| Crystal | Symmetry | Case | Functional | Minimum I-Ni distance [angstrom] | Minimum I-Si distance [angstrom] | I–vacancy distance (vacancy on the nearest ideal Si site) [angstrom] |
|---|---|---|---|---|---|---|
| NiSi | Pnma | I trapped at a vacancy of Si, I next to 6 Ni and 3 Si | r²SCAN | 2.40 | 2.88 | 0.10 |